Compound, Symmetry, Theory, vt (polycrystal) [km/s], Debye temperature from elastic constants [K]
Hf4V3MoGa4, "I-42m, no. 121", PET-OMat-S (machine-learned potential), 2.021, 263.2
PbSi5C6, C222, r2SCAN, 5.697, 830.5
scheelite-type YVO4, -, PBEsol, 3.537, 520.9
ordered Ba0.5Sr0.25Ca0.25CO3, "Pm, no. 6", PBEsol, 2.565, 356.6
Sc3TiAu4, P4/mmm, PBEsol, 1.894, 240.6
ordered RhAsSe0.25S0.75, "Cm, no. 8", MACE-MPA-0+D3(BJ) (machine-learned potential), 3.320, 428.3
Sc6Bi2SbS3, "C2/m, no. 12", PET-MAD-S 1.6 (machine-learned potential), 2.881, 341.9
Sr4Li3AgAs4, "Imm2, no. 44", PBEsol, 2.767, 318.3
TaNbV3, "Cm, no. 8", PET-MAD-S 1.6 (machine-learned potential), 1.797, 242.9
Ba2Cu2HfSe4S, Cm, PBEsol, 2.043, 236.6
ordered Ga0.2Sc0.8N, "Imm2, no. 44", PBEsol, 3.449, 484.3
Cs2RbBi3Te2SSe3, "P1, no. 1", PET-OMat-S (machine-learned potential), 1.583, 158.5
NaInTe2, "C2, no. 5", PBEsol, 1.477, 154.6
InAl5Sb6, C222, r2SCAN, 2.612, 277.1
ordered In0.2Ga0.8P0.6As0.4, "I-4m2, no. 119", LDA, 3.056, 362.8
ordered Ba0.25Ca0.75Si2, "R32, no. 155", PBEsol, 2.922, 348.1
Ga3AlSb3As, Cm, MACE-MPA-0 (machine-learned potential), 2.322, 253.1
K4H4TeS3, "P1, no. 1", r2SCAN, 1.683, 195.9
ScAgHfS4, "Imma, no. 74", PBEsol, 2.230, 270.3
Fe4AlGe3, "Im-3m, no. 229", HSE06, 3.496, 519.9
InAl2AsP2, "P3m1, no. 156", PBEsol, 3.206, 375.1
ordered Mg0.75Cd0.25Se, "Cm, no. 8", r2SCAN, 2.082, 232.7
ordered Ga0.5Al0.5P, "P2_1/m, no. 11", PBEsol, 3.832, 462.4
Hf3InN4, "Pm-3m, no. 221", PET-OMAD-S (machine-learned potential), 3.220, 468.6
Mg3CdHg2Se2Te4, "P1, no. 1", PET-OMat-S (machine-learned potential), 1.609, 167.6
YInGaAlN4, "Pm, no. 6", PBEsol, 3.115, 437.8
ordered BaAs2.25P0.75, "P1, no. 1", PET-MAD-S 1.6 (machine-learned potential), 1.858, 203.1
EuLaZn3In, "P3m1, no. 156", HSE03, 1.857, 208.0
ordered HgSn0.5Ge0.5As0.5P1.5, "P1, no. 1", PET-MAD-S 1.6 (machine-learned potential), 2.169, 248.0
Ru3TiAl2, "P-3m1, no. 164", PET-OMAD-S (machine-learned potential), 3.349, 468.1
LuMoN3, "Ama2, no. 40", PBEsol, 2.941, 407.8
ordered In0.2Al0.8Sb, "I-4m2, no. 119", PBEsol, 2.434, 259.2